DFT results

orthorhombic CuLuCaSe3 (Cmcm, orthorhombic) was studied in r2SCAN, where its magnitude of e²qQ/h at the Lu site equals 367 MHz, its frequency of the uppermost Lu NQR line equals 78.5 MHz, its principal component of the electric field gradient at the copper site equals 1.30 ×10²¹ V/m², its EFG asymmetry (Cu) equals 0.28, its magnitude of e²qQ/h at the Cu site equals 6.89 MHz and its frequency of the uppermost Cu NQR line equals 3.49 MHz.

Within r2SCAN shifted to the HSE06 gap, tetragonal ZnSrF4 (I4/mcm, tetragonal) is found to have a photon energy hν at the 1 per micron onset of direct absorption of 8.25 eV, a computed absorption onset energy minus bandgap of 1.36 eV, a photon energy hν at the 10 per micron onset of direct absorption of 8.60 eV, an α_direct at λ = 589 nm of 0.00 per μm and a theoretical maximum power conversion efficiency of a 0.5 μm thick solar cell from direct absorption of 0.0 %.